Computed values

Crystal, Symmetry, Theory, Calculated E_g [eV]
Y2In3Ga3P8, "P3m1, no. 156", SCAN, 0.75